Calculated properties

CaAu5Zn in I-4m2 was studied in HSE12s+SOC, where its calculated bandgap equals 0.00 eV.
tetragonal Cu₂ZnI₄ in P-42m, No. 111 was studied in GFN1-xTB (tight binding), where its CBM effective mass equals 0.25 mₑ.
Within HSE06+D3(BJ), MgCd2Cl6 in C2/m is found to have a CBM effective mass of 0.40 mₑ.
BaIn4Ge2Si in P4/mmm (on the lattice of BaMg4Ge2Si) was studied in HSE03, where its calculated bandgap equals 0.00 eV.
trigonal Fe₃Al₂Sn in P-3m1, No. 164 was studied in GGA-PBEsol (remark: without LO-TO splitting), where its maximum zone-center phonon frequency (no LO-TO splitting) equals 334 cm^-1.
Within N12, SrCa3Ag6Ga2 in R3m is found to have an electronic DOS in a window of about ±0.4 eV centered on the Fermi energy of 0.498 states/eV per atom.
Within GGA-PBEsol, tetragonal Sc₃Zn₂In in P4/mmm, No. 123 is found to have a calculated bandgap of 0.00 eV.
Ga2AlAsTe3 in Cm was studied in r2SCAN+SOC, where its heat of formation equals -0.44 eV atom⁻¹.
Within r2SCAN meta-GGA, Be4Zn4S5Se3 in R3m is found to have a lowest zone-centre optic mode frequency (negative when imaginary) of 36.62 cm^-1, a Tr(κL)/3 at 300 K of 17.70 W/m·K, a κ_lat ⊥ c at 300 K of 20.60 W/m·K, a c-axis lattice thermal conductivity at 300 K of 11.90 W/m·K and a lattice thermal conductivity (κxx + κyy + κzz)/3 at 300 K with one isotope per element of 18.97 W/m·K.
trigonal Li₂TiF₆ in P-31m, No. 162 (under +1.12% shear between [0001] and [1-100]) was studied in r2SCAN meta-GGA, where its static dielectric constant ε0 equals 10.1.
hexagonal Fe₆BGe₂ in P-62m, No. 189 was studied in GGA-PBEsol, where its isotropic aggregate VS equals 3.281 km/s and its Debye temperature from elastic constants equals 491.3 K.
CsNCO in R3m was studied in GGA-PBEsol (remark: without LO-TO splitting), where its maximum zone-center phonon frequency (no LO-TO splitting) equals 2207 cm^-1.
tetragonal Ta₁₀VMo in I4/mmm, No. 139 was studied in HSE06 hybrid DFT, where its heat of formation equals -0.03 eV atom⁻¹.
When unstrained MgGeP2 (sphalerite, F-43m) is measured, the band gap is 2.0 eV. Within HSE06 hybrid DFT, tetragonal MgGeP₂ in I-42d, No. 122 ((100) biaxial strain, ε = -2%) is found to have a calculated minimum direct band gap of 1.956 eV, a strain energy Es of 6.032 meV atom⁻¹ and an avg. in-plane stress (+ = tension) of -2.236 GPa.
rhombohedral Sr₂CuGe in R3m, No. 160 was studied in GGA-PBEsol, where its bulk modulus B equals 24 GPa.
wurtzite SiGe in P63mc (+2.4% biaxial strain in the (0001) plane) was studied in MS1, where its V/N equals 22.2 Å³/atom.
When Si0.4Ge0.6 (alloy, amorphous) is measured, the optical gap is 1.53 eV (film, hydrogenated (about 10 at.% H), E04 gap (absorption 10^4 cm-1), photothermal deflection spectroscopy). tetragonal Ge₃Si₂ in I4₁/amd, No. 141 was studied in HISS, where its calculated bandgap equals 1.17 eV.
monoclinic NiBi₂ in C2/m, No. 12 (under 1 GPa pressure) was studied in SG4, where its electronic DOS in a window of about ±0.2 eV centered on the Fermi energy equals 0.442 states/eV per atom.
rhombohedral Sc₂YGaN₄ in R3m, No. 160 (constrained to the Sc₂InGaN₄ lattice) was studied in vdW-DF3-opt1, where its calculated minimum direct band gap equals 1.354 eV.
Within HSE06 hybrid DFT, TlGeSbI6 in P312 is found to have a calculated minimum direct band gap of 2.291 eV.
As measured, CaSO4 (anhydrite, Cmcm) has a refractive index of 1.575 (at 589 nm, single value). tetragonal CaSO₄ in I4₁/amd, No. 141 was studied in HSE06+BSE, where its binding energy E_bind of the lowest momentum-direct exciton equals 1.264 eV and its index of refraction at 589 nm (excitons included) equals 1.726.
LiBiH6 in P312 was studied in r2SCAN meta-GGA, where its lowest zone-centre optic mode frequency (negative when imaginary) equals 211.0 cm^-1.
tetragonal LiZn₂AlO₄ in I-42m, No. 121 was studied in DFT-LDA, where its V/N equals 10.5 Å³/atom.
Within DFT-LDA, trigonal SrBaPCl in P3m1, No. 156 is found to have a V/N of 33.7 Å³/atom.